Simulation summary

At the DFT (r2SCAN) level, Sc2InGaO6 in R3 (remark: doubtful: it includes the strain energy of another functional's geometry) shows a ΔE_mix vs. R32 ScInO3 and R32 ScGaO3 of -1.834 meV atom⁻¹.